Calculated properties

reaction Ir(MeCp)(cod)* → Ir(cyclo[C(CH2)CHCHCHCH])(cod)* + H* on Ir(111) precovered with 5.6 CO per nm², 1.61 nm² cell, cod: 1,5-cyclooctadiene
functional: RPBE//rev-vdW-DF2
transition-state energy relative to that on the clean surface, both referenced to the gas phase: 0.87 eV

decomposition of adsorbed RhCl(CO) to adsorbed RhCl and adsorbed CO on Rh(211) with 15.0 preadsorbed O atoms per nm², supercell area of 1.07 nm²
functional: RPBE//rev-vdW-DF2
remark: the search may have missed a lower arrangement of the layer; it binds differently on the clean surface
transition-state energy relative to that on the clean surface, both referenced to the gas phase: 3.55 eV

reaction Ru(C2H5)Cp(CO)2* → Ru(C2H5)Cp(CO)* + CO* on Ru(10-15) precovered with 8.9 O per nm², supercell area of 1.69 nm²
functional: optB88-vdW//rev-vdW-DF2
remark: the same calculation in rev-vdW-DF2 missed its lab check on clean surfaces' barriers; the layer has a lower arrangement that the search missed; the barrier may be too high, as the path starts above the reactants' lowest state; the layer rearranges into a higher form than its reference, and a lower one may exist; the search may have missed a lower arrangement of the layer; it binds differently on the clean surface
transition-state energy relative to that on the clean surface, both referenced to the gas phase: 1.70 eV

reaction MoCp(CO)2(NO)* → MoCp(CO)2* + NO* on Mo(321) precovered with 10.8 O per nm², supercell area of 1.67 nm²
functional: RPBE//rev-vdW-DF2
remark: the clean surface's value is doubtful
transition-state energy relative to that on the clean surface, both referenced to the gas phase: 3.58 eV